Calculations on Cd3Mg2SeTe4 in R3m with DFT (PBEsol) (remark: doubtful) yield a ⟨ε∞⟩ of 7.283, a direction-averaged lattice contribution to the thermal conductivity at 300 K of 4.079 W m-1 K-1, a κL perpendicular to c at 300 K of 4.399 W m-1 K-1, a lattice contribution to the c-axis thermal conductivity at 300 K of 3.440 W m-1 K-1, an average lattice thermal conductivity of the isotopically pure crystal at 300 K of 4.156 W m-1 K-1 and a n∞ (orientational average) of 2.699. With TASK, we obtain for K2YScTe4 in P2/m (remark: doubtful) an electron effective mass m* of 0.78 m₀.